First-principles data

Pt3TeSSe4 (Cm), under 3 GPa pressure; DFT-LDA; density of states within about 0.2 eV of the Fermi level 0.240 states/eV per atom
Ag3Sb (Pmm2), -1% biaxial strain in the (100) plane; r2SCAN meta-GGA; density of states within about 0.2 eV of the Fermi level 0.269 states/eV per atom; mean Fermi velocity 9.300 10⁵ m/s; energy relative to the unstrained cell 1.074 meV/atom; mean in-plane stress, positive in tension -0.767 GPa
intermetallic CuZn3Sn2 (Pmm2); PBE+SOC; density of states within about 0.2 eV of the Fermi level 0.317 states/eV per atom
Pd2Cu2InSnBi2 (P3m1), +3.38% [1-100]/[0001] shear strain; r2SCAN+rVV10; density of states within about 0.2 eV of the Fermi level 0.340 states/eV per atom